Co (P63/mmc), (30-31) facet, non-reconstructed, misoriented from (10-10), terraces capped by a narrowly spaced plane pair, energetically preferred edge termination at the PBEsol level, its lowest-coordination site being Co with 8 nearest neighbors | LDA on rescaled PBEsol geometries (remark: not checked against measurements) | surface energy: 3.1 J/m² [observed: Co (phase not stated): mean surface energy 2.282 J/m² (high temperature, printed temperature unit doubtful)]
gas-phase dissociative ionization e⁻ + Ru(allyl)I(CO) → Ru(allyl)I + CO⁺ + 2 e⁻ | CCSD(T)//ωB97X-D3(BJ) (remark: not checked against measurements; some of this molecule's thresholds have a large triples correction) | thermochemical threshold energy at 0 K: 16.13 eV
ScAl (Pm-3m), unsupported Ø 0.47 nm nanowire with [100] axial orientation, made, longitudinal transport at 300 K, one 3-atom Al2Sc unit per period | DFT-r2SCAN (remark: not checked against measurements; the relaxation wasn't fully converged; magnetic here, unlike the bulk, perhaps spuriously) | ballistic conductance (Fermi level shifted by -0.2 eV): 2.34 G₀ | ballistic conductance (Fermi level shifted by -0.1 eV): 2.50 G₀ | ballistic conductance (Fermi level shifted by +0.1 eV): 2.50 G₀ | ballistic conductance (Fermi level shifted by +0.2 eV): 2.47 G₀
atomic Ag incorporated interstitially in silicon-rich a-SiN:H ([H] = 13 at.%), q = +1, E_F = E_g/2 above the VBM, average of the lowest-energy sites of all cells | r2SCAN+rVV10 on r2SCAN geometries (remark: not checked against measurements; the glass is a bond-switching model) | solution energy (against bulk Ag): 1.80 eV | solution energy (against a free Ag atom): -1.37 eV
fifth intermediate in the aqueous cleavage of the Si-O bond of Si(NH2)(OH)2-OSiH3 (a cluster model of silicon oxynitride) by H3PO4 with H3O⁺, 3 further explicit waters, etchant at 1 mol/L, its parts already together, associative path; at this point: adduct | ωB97M-V/SMD//B3LYP-D4 | Si-O Wiberg bond order (bond to the leaving group): 0.38 | intrinsic atomic orbital charge on the central Si: 1.88 e | intrinsic atomic orbital charge on the leaving O: -0.82 e
gaseous WCl4Br, name: bromotetrachlorotungsten | binary-encounter-Bethe (BEB) theory on G0W0 levels//ωB97X-D3(BJ) (remark: not checked against measurements) | peak total electron-impact ionization cross section: 22.8 Å² | electron energy at the peak of the ionization cross section: 67 eV
heavily doped InSb (F-43m) with 1.56% substitution of In by Zn ([Zn] = 2.3×10²⁰ cm⁻³), periodic impurity array (q = 0), undoped r2SCAN+rVV10 latt. params., w/o SOC | TASK on r2SCAN geometries (remark: the same calculation in HSE06 missed its lab check) | calculated change in the band gap on doping (between the host-like band edges): -0.001 eV
reaction Ni(iPr-dad)2(g) + Al(CH3)3(g) → NiAl(s) + 4 CH3CH(CH3)NCH2(g) + 2/3 CH3CCH(g) + 1/2 C2H4(g) + 1/6 H2(g), iPr-dad: 1,4-diisopropyl-1,4-diazabutadiene | rev-vdW-DF2 (remark: this method missed its lab check, putting depositions too far uphill) | electronic reaction energy: 2.01 eV | reaction free energy with each gas at 1 bar (200 °C): -0.84 eV | reaction free energy with each gas at 1 bar (300 °C): -1.39 eV | reaction free energy with each gas at 1 bar (400 °C): -1.93 eV
corundum (Al2O3), pair made of calcium substituting for aluminum and an aluminum vacancy, charge -3, spin 1/2, about C1 symmetry, nucleus: Al with 6 O at 1.79 to 1.99 Å, 1.79 Å from the atom with the most spin | DD-PBE0 on HSE06 geometries (remark: the isotropic part lacks core polarization) | isotropic ²⁷Al hyperfine coupling a: -19.6 MHz | axial ²⁷Al hyperfine coupling b (A∥ = a + 2b): 1.56 MHz
the gas-phase protolysis Al(CH3CH(CH3)O)(CH3)Cl + HCl → Al(CH3CH(CH3)O)Cl2 + CH4 | transition-state theory with Eckart tunneling on CCSD(T)//ωB97X-D3(BJ) (remark: the same calculation in ωB97M-V missed its lab check on rates) | log10 of the rate constant in cm³ molecule⁻¹ s⁻¹ (100 °C, high-pressure limit): -17.0 | log10 of the rate constant in cm³ molecule⁻¹ s⁻¹ (200 °C, high-pressure limit): -16.3 | log10 of the rate constant in cm³ molecule⁻¹ s⁻¹ (300 °C, high-pressure limit): -15.7 | log10 of the rate constant in cm³ molecule⁻¹ s⁻¹ (400 °C, high-pressure limit): -15.3
monoclinic HfO2, pair made of barium substituting for hafnium and fluorine substituting for oxygen, on O bonded to 3 Hf at 2.08 Å on average, magnetization 1 μB per cell at charge 0 and 0 μB per cell at charge -1 | DFT-HSE06 (remark: one charge is never the lowest (negative U); such values missed their lab check) | emission width at 0 K (electron capture at charge 0): 0.55 eV
non-crystalline In–Ga–Zn oxide with [In]:[Ga]:[Zn] = 3:2:1, O atom (bonded to 3 In and 1 Zn; 3.98 Å from the defect) at interstitial H (charge +1; as a hydroxyl; nearest metals Ga at 2.5 Å, In at 2.6 Å, In at 2.8 Å, In at 3.1 Å and In at 3.3 Å) | DFT-r2SCAN (remark: such values missed their lab check; a learned potential made the glass) | quadrupole coupling C_Q of ¹⁷O: -2.38 MHz | field-gradient asymmetry η: 0.56
non-crystalline In–Ga–Zn oxide with [In]:[Ga]:[Zn] = 5:1:3, In atom (with a share of the trapped electrons; neighbours O at 2.09, 2.17, 2.28 and 2.35 Å; nearest metal In at 2.76 Å; 1.84 Å from the defect) at an O vacancy with one H 2.4 Å away (charge -1; as H on metal; the missing O was bonded to 2 In, 1 Ga and 1 Zn; the metals nearest to the vacant site are In at 1.5 Å, In at 1.8 Å, Zn at 2.6 Å, Ga at 2.9 Å and Zn at 3.7 Å) | LAK ΔSCF on r2SCAN geometries (remark: not checked against measurements; a learned potential made the glass; it may ionize in a larger cell; metals trap two of the electrons, and in HSE06 such forms are almost never as stable as charge +1; without the cell's charged background, about 0.2 eV higher per unit of positive charge) | core-level In 3d binding-energy shift (relative to its element's mean in the defect-free film): -0.51 eV
fluorinated bixbyite Y2O3(111), with 3.1 bridging F per nm², surface Y atom (bonded to 5 O, and to Cl of the adsorbate; 1.5 Å below the adsorbate-free surface's top heavy atom) beside reacted SiMe3Cl (split into C3H9Si (on O) and Cl (on Y)), coverage 0.52 per nm² | r2SCAN+rVV10 (remark: other products may be lower) | shortest bond length Y-O: 2.25 Å | longest bond length Y-O: 2.31 Å | bond length Y-Cl (to the adsorbate): 2.71 Å
non-crystalline In–Ga–Zn oxide with [In]:[Ga]:[Zn] = 10:1:1, Ga atom (bonded to 4 O; 2.87 Å from the defect) at interstitial H (charge -1; as H on metal; nearest metals In at 1.9 Å, In at 2.2 Å, Ga at 2.9 Å, Zn at 2.9 Å and In at 3.1 Å) | DFT-r2SCAN (remark: such values missed their lab check; a learned potential made the glass; usually not the lowest form at this charge) | quadrupole coupling C_Q of ⁷¹Ga: -17.3 MHz | field-gradient asymmetry η: 0.71
Ta(110) slab, initially bare, with O surface coverage of 19.6 atoms per square nanometre, removal of one surface atom as Ta(g), in-plane supercell area: 0.92 nm2 | rev-vdW-DF2//r2SCAN+rVV10 (remark: not checked against measurements; a rebuilt layer, which a real surface needn't reach; an upper bound) | removal energy (at the easiest site found, with any ligands taken from the surface): 8.63 eV
(0001) face of wurtzite-structure ZnO after hydroxylation, carrying 5.6 OH bridges per nm², N atom (in C9H17N2Zr; bonded to 2 C and Zr, and to Zn of the surface; one of 2 alike) of the adsorbed product of the step O-H* + ZrCp(NMe2)3 → O-Zr(C5H5)(NMe2)2* + HNMe2, adsorbate coverage of 0.92 per nm² | HSE06 ΔSCF on r2SCAN+rVV10 geometries (remark: its lab check passed, but had no case like this; the slab has an unscreened polarization field; the slab's own field lowers the top's lines by roughly 0.2 eV against the substrate's; the product may have lower forms) | core-level N 1s binding energy (from the vacuum level of the adsorbate-free surface, calibrated to one measured line): 400.96 eV
α-cristobalite SiO2(101) with 4.9 single silanols per nm², reaction O-H* + ScCp3 → O-Sc(C5H5)2* + CpH (first ligand exchange), 1.63 nm² cell | HSE06-D3(BJ)//r2SCAN+rVV10 (remark: r2SCAN+rVV10 missed its lab check on barriers) | activation barrier (from the adsorbed state): 0.36 eV | transition-state energy (relative to the separated reactants): -0.96 eV | reverse barrier (from the adsorbed products): 0.79 eV | overall barrier (largest rise from any state to a later one, desorption included): 0.54 eV
otherwise bare AlN(10-10) surface, reaction GaCl2* → GaCl* + Cl* (decomposition of an adsorbed fragment; the group's Cl moves to a surface Al atom that is three or more bonds from its site, and its Ga atom bonds to a surface N atom that is two bonds from its site) at two bonded surface atoms (Al-H and N-GaCl2), computational cell spanning 1.23 nm^2 | transition-state theory on rev-vdW-DF2//r2SCAN+rVV10 (remark: r2SCAN+rVV10 missed its lab check on barriers; the surface rearranged as it relaxed) | log10 of the rate constant of crossing the barrier in s⁻¹ (from the start of the path, 1100 °C): 12.1 | log10 of the rate constant of crossing the barrier in s⁻¹ (from the start of the path, 1350 °C): 12.2 | log10 of the rate constant of crossing the barrier in s⁻¹ (from the start of the path, 1600 °C): 12.2
amorphous Ga-Zn oxide (Ga:Zn = 5:1), Ga atom (with a share of the trapped electrons; neighbours O at 1.90, 1.91, 1.94 and 2.24 Å; nearest metal Ga at 2.76 Å; 1.72 Å from the defect) at an O vacancy with one H 2.4 Å away (charge -1; as H on metal; the missing O was bonded to 3 Ga; the metals nearest to the vacant site are Ga at 1.5 Å, Ga at 1.7 Å, Ga at 2.1 Å, Ga at 3.1 Å and Zn at 3.4 Å) | HSE06 on r2SCAN geometries (remark: such values missed their lab check; a learned potential made the glass; metals trap two of the electrons; the sign means little, as η is near 1) | quadrupole coupling C_Q of ⁷¹Ga: -18.4 MHz | field-gradient asymmetry η: 0.99
clean Ni(111) single-crystal surface, ordered monolayer of the phosphonic acid C10H6F17O3P (R-PO(OH)2 → RPO3H* + ½ H2, R = 1H,1H,2H,2H-perfluorodecyl), 2.75 molecules/nm², 1 per cell | r2SCAN+rVV10 on rev-vdW-DF2 geometries (remark: this kind of calculation missed its lab check; such changes were mostly too negative) | change in work function on coating: 0.05 eV
NbN/Al0.86Sc0.14N/NbN stack in short circuit ((0001)-oriented wurtzite film, N-terminated (111) electrodes), N = 8 cation planes, ordered alloy, minority cation in zigzag chains, rock-salt NbN strained to the film, single domain, planes counted from the interface the polarization is directed away from | r2SCAN+rVV10 (remark: not checked against measurements; an electrode reconstructed; an interface reacted) | out-of-plane polar cation-anion offset in cation plane 7: 0.54 Å | out-of-plane polar cation-anion offset in cation plane 8: 0.58 Å
metal-ferroelectric-metal stack of (001)-oriented P4mm PbZr0.5Ti0.5O3 and Ir(001) electrodes at zero bias, 16 cation planes thick, ending in (Zr,Ti)O2 below and PbO above, ordered alloy, fcc Ir strained to fit the film, abrupt single-domain model | PBEsol with a finer k-mesh on r2SCAN+rVV10 geometries (remark: not checked against measurements) | energy difference between the polarities (polarized up minus down): -0.84 J/m²
elementary step CCHCHCC* + * → CCHCHC* + C* on Ir(100) | harmonic transition-state theory on rev-vdW-DF2 (remark: this method missed its lab check on barriers) | log10 of the forward rate constant in s⁻¹ (200 °C): -0.4 | log10 of the forward rate constant in s⁻¹ (300 °C): 2.0 | log10 of the forward rate constant in s⁻¹ (400 °C): 3.8 | log10 of the backward rate constant in s⁻¹ (300 °C, per site at unit coverages): -2.7